{"formula": "CoNiB", "sg": "Fdd2", "case": "Ga substituting for Co, 1 in 8", "xc": "HSE03", "electronic DOS in a window of about ±0.4 eV centered on the Fermi energy [states/eV per atom]": 0.416}
{"formula": "Y3NiAl3Ge2", "sg": "P31m", "case": "neutral Ge-on-Al antisite, 27-atom cell", "xc": "r2SCAN+SOC", "electronic DOS in a window of about ±0.4 eV centered on the Fermi energy [states/eV per atom]": 0.411}
{"formula": "Sc4Co2Au", "sg": "R-3m", "xc": "r2SCAN+rVV10", "V/N [Å^3/atom]": 17.7}
{"formula": "tetragonal AgAlSe2", "sg": "P-4m2, no. 115", "xc": "PET-OMat-S+D3(BJ) (machine-learned potential)", "G_H [GPa]": 16.26, "polycrystalline Young's modulus (Hill) [GPa]": 44.71, "C11 [GPa]": 89.76, "C12 [GPa]": 32.42, "C13 [GPa]": 52.30, "C33 [GPa]": 85.92}